Computed values

ZrTiAg(100) surface in P4/nmm, 10.4 Å slab by r²SCAN -> mean distance to the nearest neighbour 2.830 Å, distance between the film's outermost nuclei 8.650 Å, shortest distance between two atoms 2.743 Å
Nb4Ru5Co(110) surface in C2/m, 11.9 Å slab by r²SCAN -> mean distance to the nearest neighbour 2.523 Å, distance between the film's outermost nuclei 10.88 Å, shortest distance between two atoms 2.364 Å
CaPt3Si(100) surface in I4mm, 8.0 Å slab by r²SCAN -> mean distance to the nearest neighbour 2.434 Å, distance between the film's outermost nuclei 6.550 Å, shortest distance between two atoms 2.260 Å
ordered Mg0.4Cd0.6Te(11-20) surface in R3m, 6.9 Å slab by r²SCAN -> mean distance to the nearest neighbour 2.767 Å, distance between the film's outermost nuclei 5.024 Å, shortest distance between two atoms 2.729 Å
ordered Cs0.5K0.5C(010) surface in Pnma, 8.8 Å slab by HSE06 -> mean distance to the nearest neighbour 2.137 Å, distance between the film's outermost nuclei 6.063 Å, shortest distance between two atoms 1.257 Å
Co2NiCu(11-20) surface in R3m, 6.2 Å slab by PBEsol -> mean distance to the nearest neighbour 2.363 Å, distance between the film's outermost nuclei 4.917 Å, shortest distance between two atoms 2.318 Å
Hf3Pd2NiGaAl2, (010) film, about 12 Å thick ({10-10} on the underlying hexagonal axes), with Cu for the outermost Pd by PBEsol -> mean distance to the nearest neighbour 2.574 Å, height between the outermost atoms 10.43 Å, distance from a replaced site to the nearest atom of the rest of the film 2.644 Å
TiTaMoCo(110) surface in F-43m, 6.5 Å slab by r²SCAN -> mean distance to the nearest neighbour 2.598 Å, distance between the film's outermost nuclei 4.336 Å, shortest distance between two atoms 2.518 Å
TaNb2As in I-4, (110) surface, 14.5 Å film by r²SCAN -> mean distance to the nearest neighbour 2.624 Å, distance between the film's outermost nuclei 12.86 Å, shortest distance between two atoms 2.575 Å
CdHgS2 in P3m1, (11-20) surface, 6.2 Å film by PBEsol -> mean distance to the nearest neighbour 2.456 Å, distance between the film's outermost nuclei 4.418 Å, shortest distance between two atoms 2.410 Å
Sc4AgCu2Ga(10-10) surface in R-3m, 4.0 Å slab by r²SCAN -> mean distance to the nearest neighbour 2.671 Å, distance between the film's outermost nuclei 2.903 Å, shortest distance between two atoms 2.505 Å
RbKSe5 in Cm, (010) surface, 8.4 Å film by HSE06 -> mean distance to the nearest neighbour 2.648 Å, distance between the film's outermost nuclei 7.783 Å, shortest distance between two atoms 2.329 Å
WMo2Se6 in Cm, freestanding sheet, 2-layer stack by r2SCAN+D3(BJ) -> mean distance to the nearest neighbour 2.527 Å, height between the outermost atoms 9.856 Å, mean spacing of the layers 6.533 Å
ScHf2Zr4(0001) surface in R-3m, 17.9 Å slab by r²SCAN -> mean distance to the nearest neighbour 3.103 Å, distance between the film's outermost nuclei 15.27 Å, shortest distance between two atoms 3.033 Å
In2Sb2Se3Te3 in C2/m, freestanding sheet, 2-layer stack by r2SCAN+D3(BJ) -> mean distance to the nearest neighbour 2.751 Å, height between the outermost atoms 18.05 Å, mean spacing of the layers 10.13 Å
Nb2WSi2 in P4/mbm, (100) surface, 13.1 Å film by r²SCAN -> mean distance to the nearest neighbour 2.513 Å, distance between the film's outermost nuclei 11.84 Å, shortest distance between two atoms 2.411 Å
Ti4TaAl5(110) surface in P4/mmm, 5.9 Å slab by r²SCAN -> mean distance to the nearest neighbour 2.790 Å, distance between the film's outermost nuclei 4.065 Å, shortest distance between two atoms 2.773 Å
Ca4PtAu, (101)-cut slab, approximately 12 Å thick, {111} in cubic notation, with yttrium replacing the outermost calcium by PBEsol -> mean distance to the nearest neighbour 2.932 Å, height between the outermost atoms 9.912 Å, distance from a replaced site to the nearest atom of the rest of the film 2.795 Å
Ru2CoNi2Al3(11-20) surface in R3m, 6.1 Å slab by r²SCAN -> mean distance to the nearest neighbour 2.470 Å, distance between the film's outermost nuclei 4.274 Å, shortest distance between two atoms 2.415 Å
MnFe2Ga(010) surface in Immm, 6.0 Å slab by PBEsol -> mean distance to the nearest neighbour 2.411 Å, distance between the film's outermost nuclei 4.327 Å, shortest distance between two atoms 2.345 Å
IrCo2(001) surface in C2/m, 11.6 Å slab by PBEsol -> mean distance to the nearest neighbour 2.468 Å, distance between the film's outermost nuclei 9.903 Å, shortest distance between two atoms 2.447 Å
Cu5Ge(100) surface in C2/m, 3.8 Å slab by r²SCAN -> mean distance to the nearest neighbour 2.426 Å, distance between the film's outermost nuclei 2.370 Å, shortest distance between two atoms 2.370 Å
Ir4CoAl5(110) surface in P4/mmm, 6.3 Å slab by PBEsol -> mean distance to the nearest neighbour 2.519 Å, distance between the film's outermost nuclei 4.415 Å, shortest distance between two atoms 2.387 Å
AuTlBr4 in C2/m, freestanding sheet, 2-layer stack by r2SCAN+rVV10 -> mean distance to the nearest neighbour 2.605 Å, height between the outermost atoms 9.902 Å, mean spacing of the layers 6.418 Å
pilsenite (Bi4Te3) in R-3m, (11-20) surface, 9.0 Å film by PBEsol -> mean distance to the nearest neighbour 2.961 Å, distance between the film's outermost nuclei 6.466 Å, shortest distance between two atoms 2.868 Å
Y2Pt4InAl(10-10) surface in P-3m1, 7.7 Å slab by r²SCAN -> mean distance to the nearest neighbour 2.657 Å, distance between the film's outermost nuclei 6.254 Å, shortest distance between two atoms 2.529 Å
HgSn3SbAs(010) surface in P2_1/m, 6.1 Å slab by r²SCAN -> mean distance to the nearest neighbour 2.837 Å, distance between the film's outermost nuclei 4.530 Å, shortest distance between two atoms 2.715 Å
WAl, (001)-cut slab, around 11 angstroms thick, outermost aluminum swapped out for nickel by PBEsol -> mean distance to the nearest neighbour 2.570 Å, height between the outermost atoms 9.083 Å, distance from a replaced site to the nearest atom of the rest of the film 2.459 Å
ScTe(11-20) surface in P6_3/mmc, 6.1 Å slab by r²SCAN -> mean distance to the nearest neighbour 2.793 Å, distance between the film's outermost nuclei 4.400 Å, shortest distance between two atoms 2.742 Å
NaBaHgBi(110) surface in F-43m, 8.5 Å slab by HSE06 -> mean distance to the nearest neighbour 3.395 Å, distance between the film's outermost nuclei 6.710 Å, shortest distance between two atoms 3.244 Å
FeSi2(110) surface in P4/mmm, 9.5 Å slab by r²SCAN -> mean distance to the nearest neighbour 2.282 Å, distance between the film's outermost nuclei 7.859 Å, shortest distance between two atoms 2.243 Å
perovskite CaPbO3(100) surface, 5.9 Å slab by HSE06 -> mean distance to the nearest neighbour 2.109 Å, distance between the film's outermost nuclei 4.881 Å, shortest distance between two atoms 2.018 Å